Computed values

hybrid DFT (HSE06) run on wurtzite gallium(III) nitride (P63mc), molybdenum on the gallium site, 1 out of 18 (remark: doubtful: the moment doesn't fit the electron count, so bands are partly filled on this k-mesh) finished: computed largest energy gap near the Fermi level = 1.895 eV, computed energy gap between occupied and unoccupied states = 0.000 eV, total spin magnetic moment of the cell = 1.25 Bohr magnetons, largest local magnetic moment (spin contribution) = 1.039 Bohr magnetons; vs observed: undoped GaN (wurtzite, P63mc): band gap = 3.4 eV (at Γ)
DFT (r2SCAN) run on ScGa4Al3N8 (Cm), neutral gallium vacancy (site 4 of 4), supercell of 32 atoms finished: computed largest energy gap near the Fermi level = 1.313 eV, computed energy gap between occupied and unoccupied states = 0.247 eV
r2SCAN+D4 run on In2Ga4Te5Se, arsenic on the tellurium site (site 3 of 5) in a sheet, 1 out of 15 finished: computed largest energy gap near the Fermi level = 1.504 eV, computed energy gap between occupied and unoccupied states = 0.000 eV
hybrid DFT (HSE06) run on InS (Pnnm), Bi substituting for S, 1 in 16 finished: computed largest energy gap near the Fermi level = 0.998 eV, computed energy gap between occupied and unoccupied states = 0.000 eV; vs observed: undoped InS (β, orthorhombic, Pnnm): band gap = 2.07 eV (indirect)